DFT results

r2SCAN+rVV10 predicts that Cl2 adsorbed on fluorinated monoclinic HfO2(001), with 7.6 bridging F per nm² (coverage 0.95 per nm², intact) (remark: not checked against measurements; one of several forms of this termination; the surface is metastable, as it has a lower form) has an adsorption energy (negative if bound) of -0.63 eV. rev-vdW-DF2//r2SCAN+rVV10 predicts that atomic F adsorbed on α-quartz SiO2(0001) with 9.7 geminal silanols per nm² (coverage 0.70 per nm²) (remark: the same calculation in r2SCAN+rVV10 missed its lab check; a bond of the surface opens) has an adsorption energy (negative if bound) of -1.16 eV and an adsorption energy E_ads, with ½ E(F2) as the adsorbate reference of 0.01 eV. ωB97M-V//r2SCAN+rVV10 predicts that ZrCl4 on the fully Si–CH3 terminated Si(111) surface (coverage 0.87 per nm², intact) (remark: not checked against measurements) has an adsorption energy (negative if bound) of -0.44 eV. RPBE//rev-vdW-DF2 gives H2 adsorbed on Si-terminated tetragonal MoSi2(112) precovered with 3.2 CH per nm² (1.24 nm² cell) (remark: the same calculation in rev-vdW-DF2 missed its lab check on clean surfaces) an adsorption energy E_ads (negative = bound) of 0.02 eV and an adsorption energy difference from the bare surface (positive if weaker) of 0.00 eV. optB88-vdW//rev-vdW-DF2 gives CH3 adsorbed on the Rh(111) surface with 6.0 preadsorbed CH3 per nm² (1.01 nm² cell) (remark: the same calculation in rev-vdW-DF2 missed its lab check on clean surfaces) an adsorption energy E_ads (negative = bound) of -1.85 eV and an adsorption energy difference from the bare surface (positive if weaker) of 0.14 eV. rev-vdW-DF2//r2SCAN+rVV10 predicts that atomic F adsorbed on AlN(10-10), with one F on each top Al and one H on each top N (coverage 1.08 per nm²) (remark: not checked against measurements; a bond of the surface opens) has an adsorption energy (negative if bound) of -1.95 eV and an adsorption energy E_ads, with ½ E(F2) as the adsorbate reference of -0.77 eV. rev-vdW-DF2 gives Si2Cl6 on clean NiSi(010) (Pnma setting, b the shortest axis) (coverage 0.89 per nm², intact) (remark: not checked against measurements; may include a relaxation of the slab itself; the thin slab distorts; the surface is metastable, as it has a lower form; at best metastable, as a reacted form is lower in r2SCAN+rVV10) an adsorption energy (negative if bound) of -0.62 eV. HSE06-D3//r2SCAN+rVV10 predicts that SiF4 on non-crystalline Si3N4 with surface densities of 4.3 NH2 and 4.3 NH per nm² (coverage 0.86 per nm², intact) (remark: not checked against measurements; one small patch, and a learned potential made the glass; the surface is metastable, as it has a lower form; at best metastable, as a reacted form is lower in r2SCAN+rVV10) has an adsorption energy (negative if bound) of -0.97 eV. optB88-vdW//rev-vdW-DF2 predicts that HI adsorbed on Mo(110) precovered with 6.2 Br per nm² (1.12 nm² cell) (remark: the same calculation in rev-vdW-DF2 missed its lab check on clean surfaces) has an adsorption energy E_ads (negative = bound) of -0.63 eV. rev-vdW-DF2//r2SCAN+rVV10 gives chlorine adatom on a free-standing WS2 monolayer (coverage 0.72 per nm²) (remark: not checked against measurements) an adsorption energy (negative if bound) of -0.94 eV and an adsorption energy E_ads, with ½ E(Cl2) as the adsorbate reference of 0.47 eV. vdW-DF2 predicts that ethanol adsorbed on clean Ru(0001) (coverage 0.99 per nm², intact) (remark: the same calculation in r2SCAN+rVV10 missed its lab check) has an adsorption energy (negative if bound) of -0.63 eV. RPA+rSE@PBEsol//r2SCAN+rVV10 predicts that Hf(NMe2)4 adsorbed on bare Ge(100), with buckled dimers (p(2×2)) (coverage 0.78 per nm², intact) (remark: not checked against measurements) has an adsorption energy (negative if bound) of -3.16 eV. rev-vdW-DF2 predicts that SiBr3Cl/TiSi(210) (Si termination, lattice parameters b < c < a) (remark: this method missed its lab check) has an adsorption energy E_ads (negative = bound) of -0.76 eV and a formation energy w.r.t. HCl(g) + SiH4(g) + HBr(g) + H2(g) of -3.79 eV. ωB97M-V//r2SCAN+rVV10 gives Hf(NMe2)4 adsorbed on bare Si0.5Ge0.5(100), with buckled dimers (p(2×2)) (coverage 0.82 per nm², intact) (remark: the same calculation in r2SCAN+rVV10 missed its lab check; one random arrangement of the alloy; a bond of the surface opens) an adsorption energy (negative if bound) of -4.52 eV. r2SCAN+rVV10 predicts that AlMe3 adsorbed on bare Ni(100) (coverage 1.04 per nm², intact) (remark: this method missed its lab check; counts from the monomer, though the vapour can be largely dimers; at best metastable, as a reacted form is lower in r2SCAN+rVV10) has an adsorption energy (negative if bound) of -2.17 eV. vdW-DF2 predicts that ethanoic acid adsorbed on an uncovered copper (100) surface (coverage 0.99 per nm², intact) (remark: the same calculation in r2SCAN+rVV10 missed its lab check) has an adsorption energy (negative if bound) of -0.41 eV. r2SCAN+rVV10 predicts that HexSH adsorbed on bare RuO2(110) (coverage 0.85 per nm², intact) (remark: this method missed its lab check; the slab's magnetism is unchecked; the slab's magnetism is probably much exaggerated; at best metastable, as a reacted form is lower in r2SCAN+rVV10) has an adsorption energy (negative if bound) of -2.57 eV. r2SCAN+rVV10//rev-vdW-DF2 gives RhH(PF3)4 adsorbed on Si-terminated MnP-type RhSi(011) (axes b < a < c) (remark: the same calculation in rev-vdW-DF2 missed its lab check) an adsorption energy E_ads (negative = bound) of -0.79 eV and an E_f (vs. Rh(s), HF(g), PH3(g), H2(g)) of -9.15 eV. rev-vdW-DF2//r2SCAN+rVV10 gives PH3 adsorbed on bare β-Ga2O3(010) (coverage 0.73 per nm², intact) (remark: not checked against measurements; the surface is metastable, as it has a lower form) an adsorption energy (negative if bound) of -1.09 eV. rev-vdW-DF2 predicts that TaBr4/TaSi2(10-12) (Si-terminated) (remark: this method missed its lab check) has an adsorption energy E_ads (negative = bound) of -3.12 eV and a formation energy, ΔE_form, using solid Ta, HBr gas and H2 gas as references of -5.44 eV. r2SCAN+rVV10//rev-vdW-DF2 predicts that H2O bound to the (001) face of β-Mo2N terminated by both molybdenum and nitrogen (remark: the same calculation in rev-vdW-DF2 missed its lab check) has an adsorption energy E_ads (negative = bound) of -0.92 eV. RPA@PBEsol//r2SCAN+rVV10 predicts that SiH4 adsorbed on diamond(100)-(2×1), with one H on each dimer atom (coverage 0.99 per nm², intact) (remark: not checked against measurements) has an adsorption energy (negative if bound) of -0.12 eV. rev-vdW-DF2//r2SCAN+rVV10 predicts that MoF6 adsorbed on an amorphous Si2N2O surface terminated with 1.7 NH2, 3.4 OH and 3.4 NH groups per nm² (coverage 0.85 per nm², intact) (remark: not checked against measurements; one small patch, and a learned potential made the glass; the surface is metastable, as it has a lower form) has an adsorption energy (negative if bound) of -0.45 eV. ωB97M-V//r2SCAN+rVV10 predicts that MeOH adsorbed on fluorinated rutile TiO2(110), with 5.2 terminal F and 5.2 bridging F per nm² (coverage 0.87 per nm², intact) (remark: not checked against measurements; depends on the slab's thickness; the surface is metastable, as it has a lower form) has an adsorption energy (negative if bound) of -0.53 eV.